We ran r2SCAN+U on monoclinic copper zinc tantalum oxide CuZn2Ta2O8 [C2/c] and found that its mean Bader charge (Cu) is 1.35 e, its mean Bader charge (Zn) is 1.37 e, its mean Bader charge (Ta) is 2.99 e and its mean Bader charge (O) is -1.26 e.
When tetragonal Cu-Ag-Au compound Cu4AgAu3 [I4/mmm] is calculated with r2SCAN, the mean Bader charge (Cu) is 0.31 e, the mean Bader charge (Ag) is 0.02 e and the mean Bader charge (Au) is -0.41 e.
When orthorhombic Co-Rh-Ir compound CoRhIr [Imm2] is calculated with r2SCAN, the mean Bader charge (Co) is 0.43 e, the mean Bader charge (Rh) is -0.09 e and the mean Bader charge (Ir) is -0.34 e.
We ran r2SCAN+rVV10 on K2In2Te3 [C2/m] and found that its mean Bader charge (K) is 0.80 e, its mean Bader charge (In) is 0.60 e and its mean Bader charge (Te) is -0.93 e.
We ran r2SCAN+rVV10 on BaMgS2 [P21/c] and found that its mean Bader charge (Ba) is 1.47 e, its mean Bader charge (Mg) is 1.68 e and its mean Bader charge (S) is -1.58 e.
When monoclinic Fe2(C2O4)(HPO4)2·4H2O [P21/c] is calculated with r2SCAN+U+rVV10, the mean Bader charge (Fe) is 2.03 e, the mean Bader charge (H) is 0.65 e, the mean Bader charge (C) is 1.76 e, the mean Bader charge (P) is 3.89 e and the mean Bader charge (O) is -1.37 e.
We ran r2SCAN on Zr2Ti [Pnma] and found that its mean Bader charge (Zr) is 0.22 e and its mean Bader charge (Ti) is -0.44 e.
When orthorhombic yttrium zinc germanide Y3Zn3Ge [Imm2] is calculated with r2SCAN, the mean Bader charge (Y) is 1.57 e, the mean Bader charge (Zn) is -1.09 e and the mean Bader charge (Ge) is -1.41 e.
When trigonal barium calcium cadmium chloride BaCaCdCl6 [P-31c] is calculated with r2SCAN+rVV10, the mean Bader charge (Ba) is 1.65 e, the mean Bader charge (Ca) is 1.60 e, the mean Bader charge (Cd) is 1.24 e and the mean Bader charge (Cl) is -0.75 e.
We ran r2SCAN+U on monoclinic NiCoP4O12 [C2/c] and found that its mean Bader charge (Ni) is 1.46 e, its mean Bader charge (Co) is 1.54 e, its mean Bader charge (P) is 3.89 e and its mean Bader charge (O) is -1.55 e.
When Mg2AuAl [P63/mmc] is calculated with r2SCAN, the mean Bader charge (Mg) is 1.53 e, the mean Bader charge (Au) is -4.25 e and the mean Bader charge (Al) is 1.18 e.
When monoclinic Ca-Mg-Zn compound Ca2MgZn2 [C2/c] is calculated with r2SCAN, the mean Bader charge (Ca) is 1.31 e, the mean Bader charge (Mg) is 0.81 e and the mean Bader charge (Zn) is -1.71 e.
We ran r2SCAN on Zr2Mn4Ga3C3 [C2/c] and found that its mean Bader charge (Zr) is 1.69 e, its mean Bader charge (Mn) is 0.74 e, its mean Bader charge (Ga) is -0.52 e and its mean Bader charge (C) is -1.59 e.
When Ni3AuN [Pm-3m] is calculated with r2SCAN, the mean Bader charge (Ni) is 0.58 e, the mean Bader charge (Au) is -0.52 e and the mean Bader charge (N) is -1.21 e.
We ran r2SCAN on cubic Nb-Ir compound Nb3Ir [Pm-3n] and found that its mean Bader charge (Nb) is 0.76 e and its mean Bader charge (Ir) is -2.27 e.
When CuGeSbO5 [C2/c] is calculated with r2SCAN, the mean Bader charge (Cu) is 0.80 e, the mean Bader charge (Ge) is 2.48 e, the mean Bader charge (Sb) is 3.09 e and the mean Bader charge (O) is -1.28 e.